OH-terminated SiO2(101) (α-cristobalite, single silanols, 4.9 OH nm⁻²), etch step (*CH2)SiF2(CH3) + H2O(g) → *CH3 + SiF2(CH3)(OH)(g) (H2O breaking the last Si-C back bond), 1.63 nm² cell; r²SCAN+rVV10; highest occupied eigenvalue of the reacted slab, referenced to the vacuum level, with no gas-phase products present: -7.96 eV; position of the slab's lowest empty electronic level after the step and loss of any gaseous product (vacuum level set to zero): -1.38 eV; change in outward dipole moment per cell after the reaction step and removal of any gaseous product, relative to the surface before the step: 0.20 e Å